Computed values

| formula | space group | theory | remark | result |
|---|---|---|---|---|
| tetragonal K2RuSbO6 | P4/mmm, No. 123 | r²SCAN | - | maximum local magnetic moment 1.31 μB; μ0M 0.00 T; magnitude of the spin polarisation of the Fermi-level density of states 0.0 %; E(lowest non-FM order) − E(FM) -206.7 meV per magnetic atom |
| hexagonal WMnP2 | P63/mmc, No. 194 | r²SCAN | - | maximum local magnetic moment 2.71 μB; μ0M 0.00 T; magnitude of the spin polarisation of the Fermi-level density of states 0.0 %; E(lowest non-FM order) − E(FM) -31 meV per magnetic atom |
| rhombohedral EuPdAg4 | R3m, No. 160 | r²SCAN | the magnetic order is undecided | maximum local magnetic moment 6.81 μB; μ0M 0.00 T; magnitude of the spin polarisation of the Fermi-level density of states 0.0 %; E(lowest non-FM order) − E(FM) -1 meV per magnetic atom |
| Ni2Mn3O8 | P-1 | r²SCAN+U | - | maximum local magnetic moment 2.56 μB; μ0M 0.46 T; E(lowest non-FM order) − E(FM) -48 meV per magnetic atom |